First-principles data

PBEsol predicts that the (100) surface of RhNbO4 [I41md] (10.1 Å film) has a work function of 6.08 eV. r2SCAN+rVV10 gives the (100) surface of ScNi2Al2 [P4/nmm] (5.7 Å film) a density of states within about 0.2 eV of the Fermi level of 0.689 states/eV per atom. SG4 predicts that a nickel atom occupying a platinum lattice site (4-fold site) in Ca2Pt3AlSi4 [#21] (1 in 9) has a density of states within about 0.4 eV of the Fermi level of 0.369 states/eV per atom. PBEsol gives the (100) surface of CrIr [Cmmm] (8.6 Å film) a surface energy of 3.32 J/m2. rVV10 predicts that a two-dimensional crystal of Zr4SnSe10 [#12] (1 layer) has a formation energy of -0.99 eV/atom. PBEsol gives Ru substituting for Co in La5Co2Sn [Fmmm] (1 in 8) a density of states within about 0.4 eV of the Fermi level of 1.001 states/eV per atom. optB86b-vdW gives Pd substituting for Zn in LiNbO3-type ZnSnO3 [R3c] (1 in 8) (remark: doubtful: it includes the strain energy of another functional's geometry) a substitution energy of 3.52 eV. r2SCAN predicts that the Ag2HgGeSe3Te (010) surface [#8] (12.6 Å film) has a computed smallest direct gap of 0.864 eV. AM05 predicts that BaPdSn [#198] (remark: doubtful: it includes the strain energy of another functional's geometry) has a formation energy of -0.74 eV/atom. r2SCAN gives neutral antisite indium on the aluminum sublattice (site 1 of 2) in In4GaAl3Sb8 [#42] (32-atom cell, from the pure elements) a formation energy of 0.03 eV. Measurements on B13C2 (R-3m) find a = 5.67, c = 12.19 Å (rhombohedral, hexagonal axes). r2SCAN gives rhombohedral B13C2 a lattice constant a of 5.646 Å and a lattice constant c of 12.09 Å. r2SCAN predicts that Y3ScSi6Ge6 [#8] has a volume of 19.3 Å³/atom.